compound	symmetry	method	quadrupole coupling size (Cl) [MHz]	highest NQR line (Cl) [MHz]
PbSeCl	C2/m	r²SCAN+rVV10	7.11	3.84